First-principles data

- C7H7BrO4 (P-1): r²SCAN+D4 (remark: doubtful: it includes the strain energy of another functional's geometry) ΔH_f -0.54 eV atom⁻¹
- hexagonal SrO (strontia) (P63/mmc), biaxial ε_∥ = -1%, (11-20) plane: TASK computed lowest direct bandgap 4.926 eV; vs experiment: unstrained SrO (phase not stated): smallest direct gap = 5.79 eV (2 K, at X)